Crystal & Space group & Case & Theory & Remark & Result \\
\hline
Zr2TiNbN4 & I4/mmm, no. 139 & - & HSE06 & - & mean density of states in a window of roughly ±0.2 eV centred on E_F 0.359 states/eV per atom \\
Au2CrO2 & P-3m1 & +1% biaxial strain in the (0001) plane, other dimensions held & LDA & doubtful & mean density of states in a window of roughly ±0.2 eV centred on E_F 0.485 states/eV per atom \\
BaAuIn3 & I4mm, no. 107 & - & LDA & - & mean density of states in a window of roughly ±0.2 eV centred on E_F 0.391 states/eV per atom \\
TaTiW & Imma & - & HISS & - & mean density of states in a window of roughly ±0.2 eV centred on E_F 0.668 states/eV per atom \\
VWRhPt & Pmmm, no. 47 & - & revTPSS & - & mean density of states in a window of roughly ±0.2 eV centred on E_F 0.540 states/eV per atom; ⟨v_F⟩ 5.887 10⁵ m/s \\
HfZr2 & P-62m, no. 189 & - & HISS & - & mean density of states in a window of roughly ±0.2 eV centred on E_F 0.511 states/eV per atom \\
TiNiAg & I4mm, no. 107 & - & HSE06 & - & mean density of states in a window of roughly ±0.2 eV centred on E_F 0.270 states/eV per atom; ⟨v_F⟩ 5.662 10⁵ m/s; Hill shear modulus 60.82 GPa; Young's modulus E in the Hill approximation 160.2 GPa; elastic stiffness constant C11 206.1 GPa; elastic stiffness constant C12 153.5 GPa \\
HfSi & P63/mmc & - & LDA & - & mean density of states in a window of roughly ±0.2 eV centred on E_F 0.164 states/eV per atom; energy per atom referenced to the Pnma structure 773.4 meV atom⁻¹ \\